Simulation summary

VTc(111) [Pm3̄m] on a hafnium oxide (111) [Fm3̄m] substrate / r²SCAN+rVV10 / smallest cross-interface atomic separation 1.88 Å / potential step due to the interface dipole -0.278 eV
Im-3m Ta(110) on F-43m YPtSb(110) / r²SCAN+rVV10 / smallest cross-interface atomic separation 2.66 Å / potential step due to the interface dipole 1.42 eV
nickel subsulfide (011̄2) [R32] on a copper aluminum disulfide (101) [I4̄2d] substrate / r²SCAN+rVV10 / smallest cross-interface atomic separation 2.23 Å / potential step due to the interface dipole -0.162 eV
P63/mmc Ti(0001) on P3121 AlPO4(0001) / r²SCAN+rVV10 / smallest cross-interface atomic separation 2.14 Å / potential step due to the interface dipole -0.647 eV
TmIn₃(110) [Pm3̄m] on a copper indium telluride (110) [I4̄2d] substrate / r²SCAN+rVV10 / smallest cross-interface atomic separation 2.61 Å / potential step due to the interface dipole -0.908 eV
titanium nitride (100) [Fm3̄m] on a silver phosphate (100) [P4̄3n] substrate / r²SCAN+rVV10 / smallest cross-interface atomic separation 1.95 Å / potential step due to the interface dipole -2.62 eV
Pd₃B(001) [Pnma] on a beryllium telluride (110) [F4̄3m] substrate / r²SCAN+rVV10 / smallest cross-interface atomic separation 2.09 Å / potential step due to the interface dipole 0.273 eV
Pm-3m TbHg(110) on P-4m2 InGaAs2(100) [zincblende (110)], fit 2 / r²SCAN+rVV10 / smallest cross-interface atomic separation 2.81 Å / potential step due to the interface dipole -0.534 eV
aluminum(100) [Fm3̄m] on a CuBS₂(110) [I4̄2d] substrate / r²SCAN+rVV10 / smallest cross-interface atomic separation 2.23 Å / potential step due to the interface dipole -0.272 eV
Fm-3m TiN(100) on Pnma YCuS2(100) / r²SCAN+rVV10 / smallest cross-interface atomic separation 2.47 Å / potential step due to the interface dipole -1.38 eV
aluminum(110) [Fm3̄m] on a cobalt sulfarsenide (100) [Pca2₁] substrate, coincidence cell 4 / r²SCAN+rVV10 / smallest cross-interface atomic separation 2.29 Å / potential step due to the interface dipole -0.695 eV
P-4m2 InGaSb2(001) [zincblende (100)] on Fd-3m Si(100), fit 2 / r²SCAN+rVV10 / smallest cross-interface atomic separation 2.38 Å / potential step due to the interface dipole -0.558 eV
Pm-3m TmMg(110) on P42/mnm TiO2(110) / r²SCAN+rVV10 / smallest cross-interface atomic separation 2.11 Å / potential step due to the interface dipole -1.18 eV
calcium oxide (100) [Fm3̄m] on a CZTS(001) [I4̄] substrate / r²SCAN+rVV10 / smallest cross-interface atomic separation 2.03 Å
BaMoO₃(100) [Pm3̄m] on a copper aluminum oxide (011̄2) [R3̄m] substrate / r²SCAN+rVV10 / smallest cross-interface atomic separation 1.98 Å / potential step due to the interface dipole -1.03 eV
niobium nitride (100) [Fm3̄m] on a barium zinc oxysulfide (010) [Cmcm] substrate / r²SCAN+rVV10 / smallest cross-interface atomic separation 2.69 Å / potential step due to the interface dipole -0.111 eV
nickel antimonide (101̄0) [P6₃/mmc] on a boron nitride (0001) [P6₃/mmc] substrate / r²SCAN+rVV10 / smallest cross-interface atomic separation 3.46 Å / potential step due to the interface dipole 0.437 eV
titanium trialuminide (001) [I4/mmm] on a calcium titanate (010) [Pnma] substrate / r²SCAN+rVV10 / smallest cross-interface atomic separation 1.91 Å / potential step due to the interface dipole 0.336 eV
Cmcm ScGe(010) on I-42m Cu2WS4(001) / r²SCAN+rVV10 / smallest cross-interface atomic separation 2.65 Å / potential step due to the interface dipole -1.59 eV
Fm-3m ZrB12(111) on R-3m TlSbTe2(01-12), fit 2 / r²SCAN+rVV10 / smallest cross-interface atomic separation 2.21 Å / potential step due to the interface dipole 1.21 eV
tantalum dioxide (100) [P4₂/mnm] on a magnesium germanium nitride (010) [Pna2₁] substrate / r²SCAN+rVV10 / smallest cross-interface atomic separation 1.92 Å / potential step due to the interface dipole 0.525 eV
chromium aluminum carbide (0001) [P6₃/mmc] on a boron nitride (0001) [P6₃/mmc] substrate / r²SCAN+rVV10 / smallest cross-interface atomic separation 2.10 Å / potential step due to the interface dipole 1.40 eV
Pnma Ni3B(011) on Fm-3m NdN(100) / r²SCAN+rVV10 / smallest cross-interface atomic separation 1.83 Å / potential step due to the interface dipole 1.99 eV
Ag₃Sn(100) [Pmmn] on a barium ditelluride (101) [I4/mcm] substrate / r²SCAN+rVV10 / smallest cross-interface atomic separation 2.73 Å / potential step due to the interface dipole 0.505 eV
palladium(110) [Fm3̄m] on a lanthanum zirconate (110) [Fd3̄m] substrate / r²SCAN+rVV10 / smallest cross-interface atomic separation 2.02 Å / potential step due to the interface dipole 1.36 eV
Pm-3m CoGa(110) on Fm-3m BaTe(100) / r²SCAN+rVV10 / smallest cross-interface atomic separation 2.77 Å / potential step due to the interface dipole 1.94 eV
I-42m NiSi3P4(100) on I-4 Cu2ZnSnS4(100) / r²SCAN+rVV10 / smallest cross-interface atomic separation 2.20 Å
platinum(100) [Fm3̄m] on a NaTmS₂(101̄4) [R3̄m] substrate / r²SCAN+rVV10 / smallest cross-interface atomic separation 2.34 Å / potential step due to the interface dipole 1.90 eV
Fm-3m Al(111) on Pnma LaGaO3(110), fit 3 / r²SCAN+rVV10 / smallest cross-interface atomic separation 1.81 Å / potential step due to the interface dipole 0.865 eV
R-3m PtCoO2(0001) on P-6m2 InSe(0001) / r²SCAN+rVV10 / smallest cross-interface atomic separation 2.39 Å / potential step due to the interface dipole 0.969 eV
carbon(110) [Fd3̄m] on a boron suboxide (011̄2) [R3̄m] substrate / r²SCAN+rVV10 / smallest cross-interface atomic separation 1.54 Å
ZrMo₂(111) [Fd3̄m] on a ditellurium pentoxide (001) [P2₁] substrate / r²SCAN+rVV10 / smallest cross-interface atomic separation 1.99 Å / potential step due to the interface dipole -2.14 eV